Simulation summary

compound & case & functional & remark & result \\
\hline
Si(100)-(2×1) with 0.5 ML OH and 0.5 ML H (one of each on every dimer, OH all on one side of the row) & band of the Hf-N stretch of N bonded to two C and Hf (mixed with the rock of CH3 bonded to N; 3 modes per cell) at the reacting site after the step O-H* + Hf(NEtMe)4 → O-Hf(NEtMe)3* + HNEtMe, 1.2 nm² cell & r²SCAN+rVV10 & the product may have lower forms & intensity-weighted band center in the harmonic approximation 558 cm⁻¹; vibrational wavenumber in the harmonic approximation with hydrogen exchanged for deuterium 489 cm⁻¹ \\
amorphous SiO2 with 4.1 OH per nm² & band of the umbrella of CH3 bonded to Si (one mode per cell) at the reacting site after the step O-H* + SiMe2(NMe2)2 → O-SiMe(NMe2)2* + CH4, 1.5 nm² cell & rev-vdW-DF2 & such values missed their lab check in r2SCAN+rVV10; one small patch, and a learned potential made the glass; the product may have lower forms & ν̃_harm 1249 cm⁻¹ \\